hexagonal gallium mononitride, substitutional Mg on the Ga site neighboring a Ga vacancy (Mg(Ga)–V(Ga)), charge -1, spin 3/2, about C1 symmetry, nucleus: Ga with 4 N at 1.93 to 1.95 Å, 3.85 Å from the atom with the most spin
functional: PBEsol on HSE06 geometries
remark: the isotropic part lacks core polarization
isotropic ⁶⁹Ga hyperfine coupling a: -26.6 MHz
axial ⁶⁹Ga hyperfine coupling b (A∥ = a + 2b): -0.67 MHz